When the aqueous cleavage of the Si-H bond of SiH2(CH3)-H (a cluster model of hydrogen-rich SiC or SiCO) by water (direct mechanism in pure water, no adduct, 3 extra explicit H2O) is calculated with PBE0-D3(BJ)/SMD//B3LYP-D4 (remark: this method missed its lab check), the Gibbs energy barrier at 25 °C (largest rise from the reactants or any minimum reached first) is 126.9 kJ/mol and the log10 of the Eyring rate per bond in s⁻¹ (25 °C, in pure water) is -9.4.
We ran PBE0-D3(BJ)/SMD//B3LYP-D4 on the cleavage of the Zr–O bond by aqueous H$_{2}$PO$_{4}$⁻ in the Zr(OH)$_{3}$-OZr(OH)$_{3}$ cluster model of ZrO$_{2}$ (1 M etchant, 3 extra explicit solvent waters, competing path to the lowest found, bond from metal to incoming group forms first) (remark: this method missed its lab check; the metal has fewer neighbors than in many solids, so may react far more easily than its film; the metal may hold too few waters; ωB97M-V's barriers on metals are below measured ones; forms with a further bridge, which can be much lower, were left out) and found that its Gibbs energy barrier at 25 °C (largest rise from the reactants or any minimum reached first) is 41.0 kJ/mol.
When the aqueous cleavage of the Si-C bond of the corner unit SiH-CH$_{2}$ of the Si$_{4}$(CH$_{2}$)$_{6}$ cage, H-terminated at its other corners (cluster model of SiC), by OH⁻ (1 M etchant, +3 explicit H2O, direct reaction, no adduct formed) is calculated with r²SCAN-D4/SMD//B3LYP-D4 (remark: this method missed its lab check), the Gibbs energy barrier at 25 °C (largest rise from the reactants or any minimum reached first) is 134.4 kJ/mol and the log10 of the Eyring rate per bond in s⁻¹ (25 °C, 1 mol/L of etchant) is -10.8.
When the aqueous cleavage of the Si-O bond of Si(OSiH3)3-OH (a cluster model of SiO2) by water (helped by ethylenediamine) (3 further explicit waters, etchant at 1 mol/L, a second alternative to the lowest path found, associative path) is calculated with PBE0-D3(BJ)/SMD//B3LYP-D4 (remark: this method missed its lab check), the Gibbs energy barrier at 25 °C (largest rise from the reactants or any minimum reached first) is 70.3 kJ/mol.
We ran r²SCAN-D4/SMD//B3LYP-D4 on the aqueous cleavage of the Si-O bond of Si(CH2OH)(OH)2-OSiH3 (a cluster model of a low-k film or a silane's monolayer) by acid hydrolysis with H3O⁺ (3 further explicit waters, etchant at 1 mol/L, associative path) (remark: this method missed its lab check; probably too high, as the hydronium must stay beside the bond) and found that its Gibbs energy barrier at 25 °C (largest rise from the reactants or any minimum reached first) is 76.6 kJ/mol and its log10 of the Eyring rate per bond in s⁻¹ (25 °C, 1 mol/L of etchant) is -0.6.
When the aqueous cleavage of the Si-O bond of SiF3-OSiH3 (a cluster model of SiO2) by HF2⁻ (1 further explicit water, etchant at 1 mol/L, associative path) is calculated with ωB97M-V/SMD//B3LYP-D4 (remark: this method missed its lab check; with so few waters the barrier may be far off), the Gibbs energy barrier at 25 °C (largest rise from the reactants or any minimum reached first) is 27.8 kJ/mol and the log10 of the Eyring rate per bond in s⁻¹ (25 °C, 1 mol/L of etchant) is 7.9.
We ran ωB97M-V/C-PCM//B3LYP-D4 on the aqueous cleavage of the Ge-N bond of Ge(OH)3-NHGeH3 (a cluster model of germanium oxynitride) by water (associative reaction in pure water with 3 more waters included explicitly) (remark: this method missed its lab check) and found that its Gibbs energy barrier at 25 °C (largest rise from the reactants or any minimum reached first) is 57.0 kJ/mol and its log10 of the Eyring rate per bond in s⁻¹ (25 °C, in pure water) is 2.8.
We ran PBE0-D3(BJ)/SMD//B3LYP-D4 on the wet-chemical oxidation of silicon by an aqueous NH$_{3}$/H$_{2}$O$_{2}$ mixture as modeled at the Si-Si bond of the SiH(SiH$_{3}$)(OH)-SiH$_{3}$ cluster (microsolvated by 3 additional waters, 1 M etchant with its components preassociated, oxidation via a stepwise route) (remark: this method missed its lab check) and found that its Gibbs energy barrier at 25 °C (largest rise from the reactants or any minimum reached first) is 42.9 kJ/mol and its log10 of the Eyring rate per bond in s⁻¹ (25 °C, 1 mol/L of preassociated etchant) is 5.3.